Within optB86b-vdW, AuGeP in R3m is found to have a formation energy of -0.1 eV per atom.